Simulation summary

| crystal | system | theory | remark | result |
|---|---|---|---|---|
| amorphous mixed oxide of indium, gallium and zinc in the atomic proportions 4:1:1 | O atom (bonded to 2 In and 1 Zn; to 3 In and 1 Zn without the defect; 2.99 Å from the defect) at an O vacancy (charge +2; the missing O was bonded to 2 In and 1 Zn; nearest metals Zn at 1.9 Å, In at 1.9 Å, In at 2.3 Å, In at 3.1 Å and In at 3.2 Å) | r2SCAN | not checked against measurements; a learned potential made the glass; without the cell's charged background, about 0.2 eV higher per unit of positive charge; with the core hole its sign may differ | initial-state O 1s core-level binding energy shift relative to the O average in the defect-free film 0.04 eV; change in the atom's initial-state O 1s binding energy on introducing the defect 0.12 eV |
| Mo(N(CH3)2) adsorbed on Si-terminated Mo3Si(110) precovered with 14.8 Si per nm² | A = 1.35 nm² | RPBE//rev-vdW-DF2 | the same calculation in rev-vdW-DF2 missed its lab check on clean surfaces; the layer has a lower arrangement that the search missed | energy of formation from Mo(s), CH4(g), NH3(g) and H2(g) 1.83 eV; adsorption energy penalty vs. the clean surface (positive = weaker binding) -0.90 eV |
| 3C-SiC (F-43m) with Se on 3.12% of the C sites (1.5×10²¹ cm⁻³) | periodic array of neutral dopants, at the undoped r2SCAN lattice, no spin-orbit coupling | LAK on r2SCAN geometries | the same calculation in HSE06 missed its lab check | theoretical Δ(EC − EV) on doping for the host-like band edges -0.191 eV |
| Bi_i in amorphous La2O3 | for q = +5, averaged over cells with only the lowest-energy site of each counted | r2SCAN | this method missed its lab check; a learned potential made the glass; charge or spin leaves the guest in some cells | nearest-neighbor distance of Bi 2.07 angstrom |
| the gas-phase protolysis PtHF5 + H2 → PtH2F4 + HF | - | ωB97X-D3(BJ) | - | interatomic distance R(Pt-H) of the newly created bond in the first product 2.15 angstrom; Pt–H Mayer bond order in the first product (new bond) 0.00; partial atomic charge (Hirshfeld) on Pt in product 1 0.69 e; r(H–F) for the bond formed in the second product 0.93 angstrom; Mayer's bond order for the new hydrogen-fluorine bond in the second-listed product 0.97 |
| otherwise bare GaAs(110) with its in-plane lattice constants changed by +3.0% | reaction H* + H* → H2(g) (recombinative desorption) at two bonded surface atoms (Ga-H and As-H), surface supercell of 1.44 nm² | RPBE//r2SCAN+rVV10 | r2SCAN+rVV10 missed its lab check on barriers; a higher saddle may lie on the way | activation energy 1.31 eV; reverse barrier from the adsorbed products 1.38 eV |
| Hf(NMe2)4 adsorbed on Ge(100)-(2×1), with one SH and one H on each dimer, and every SH on the same side of the row | molecular adsorbate, areal density 0.78 nm⁻² | ωB97M-V//r2SCAN+rVV10 | not checked against measurements; at best metastable, as a reacted form is lower in r2SCAN+rVV10 | adsorption energy (negative if bound) -0.88 eV |
| a free-standing (101) film of 3 cation layers cut from tetragonal (P42/nmc) Hf0.5Zr0.5O2 | indexed on a 3.6 × 3.6 × 5.2 Å cell, Hf and Zr in alternate planes, in-plane lattice relaxed, with areas as cut, bare | r2SCAN+rVV10 | not checked against measurements | ε2, the smaller in-plane principal strain relative to bulk (tensile positive) -6.38 %; larger principal in-plane strain with respect to bulk, tensile positive -4.85 % |